HSEsol run on monoclinic BaSrCaB2O6 (Cm) finished: calculated band gap = 5.56 eV
HSE06 hybrid DFT run on tetragonal V3Nb (P4/mmm) finished: calculated band gap = 0.00 eV
HSEsol run on tetragonal Li2GaScO4 (I-4) finished: calculated band gap = 5.95 eV
MN15 run on tetragonal AcZn2VN4 (I-42m) finished: calculated band gap = 4.11 eV
HSE06 hybrid DFT run on tetragonal CdSe (P4_2/mnm) finished: calculated band gap = 1.68 eV [experiment: CdSe (phase not stated): band gap = 1.7 eV (n-type electrode)]
vdW-DF2 run on orthorhombic Ta2O5 (Cmmm), at 4.5 GPa finished: calculated band gap = 2.09 eV [experiment: Ta2O5 (phase not stated) at ambient pressure: band gap = 4.0 eV (approximate)]
HSE06 hybrid DFT run on tetragonal Ru4CuAl5 (P4/mmm) finished: calculated band gap = 0.00 eV
HSE06 hybrid DFT run on triclinic CaMg3Ta2N6 (P1), on the lattice of CaMg3As2N6 finished: calculated band gap = 4.13 eV
DD-PBE0 run on geikielite (MgTiO3) (R-3) finished: calculated band gap = 5.84 eV [experiment: band gap = 3.7 eV (geikielite)]
HSE06 hybrid DFT run on NaCu2Ag3Cl6 (C2) finished: calculated band gap = 2.40 eV
WC run on half-Heusler ZrPtSn, +3% uniaxial strain along [001], other dimensions held finished: calculated band gap = 0.87 eV
HSE06 hybrid DFT run on BaCu2GeS3Se (P1), +2% biaxial strain in the (100) plane finished: calculated band gap = 2.04 eV
HSE06 hybrid DFT run on Rh3Co2 (I4/mmm) finished: calculated band gap = 0.00 eV
GW (G₀W₀@r2SCAN) run on RbAgBr2 (R-3m) finished: calculated band gap = 4.17 eV
HSEsol run on Ta2PtAl3 (R-3m) finished: calculated band gap = 0.00 eV
WC run on orthorhombic LaAuOS (Cmme) finished: calculated band gap = 0.99 eV
sX-LDA run on trigonal Sc2AlN3 (P-3m1), +2.4% biaxial strain in the (0001) plane, other dimensions held finished: calculated band gap = 1.23 eV
HSE06 hybrid DFT run on monoclinic Cs2Na3LiF6 (C2) finished: calculated band gap = 8.12 eV
HSE06 hybrid DFT run on monoclinic TeO2 (C2), -3% biaxial strain in the (100) plane finished: calculated band gap = 4.40 eV [experiment: unstrained TeO2 (α, P41212): optical gap = 3.75 eV]
HSE06 hybrid DFT run on C15 ZrCo2 (Fd-3m), -1.6% uniaxial strain along [001] finished: calculated band gap = 0.00 eV
HSE06 hybrid DFT run on tetragonal MgCdGe2As4 (I-4) finished: calculated band gap = 1.04 eV
HSE06 hybrid DFT run on tetragonal La3ZnIn2 (P4/mmm), +2.25% biaxial strain in the (001) plane, other dimensions held finished: calculated band gap = 0.00 eV
AM05 run on Rb2TeO3 (P321) finished: calculated band gap = 3.56 eV
LAK run on orthorhombic SnSi3 (Cmcm) finished: calculated band gap = 0.00 eV
GFN1-xTB (tight binding) run on c-BAs finished: calculated band gap = 1.25 eV [experiment: band gap = 1.8 eV (approximate value)]
DFT (PBEsol) run on monoclinic Ag2In (C2/c) finished: calculated band gap = 0.00 eV
r2SCAN meta-GGA run on Zr6C5 (C2/m), on the lattice of Ti6C5 finished: calculated band gap = 0.00 eV
optB86b-vdW run on monoclinic In2AlP2As (Cm), at 1.5 GPa finished: calculated band gap = 0.88 eV
rVV10 run on rock salt LaO (Fm-3m), +3% biaxial strain in the (001) plane, other dimensions held finished: calculated band gap = 0.00 eV [experiment: unstrained LaO (NaCl type, Fm-3m): band gap = 0 eV (metallic, no gap)]
r2SCAN meta-GGA run on cubic LiNbOsPb (F-43m) finished: calculated band gap = 0.63 eV
HSE06 hybrid DFT run on MgSn3S2Se2 (R-3m) finished: calculated band gap = 0.00 eV
PBEsol+DMFT run on cubic LaFeF6 (Fm-3m), +0.8% biaxial strain in the (110) plane finished: calculated band gap = 5.98 eV